Ti5Si3 (No. 193), sulfur hopping between interstitial positions, at the highest-energy transition state for diffusion along [001], S coordinated by 3 Ti; r2SCAN; lower S vibrational frequency ħω normal to the jump path in a rigid host lattice 51 meV; energy ħω of the higher of the two S modes transverse to the diffusion path (frozen lattice) 51 meV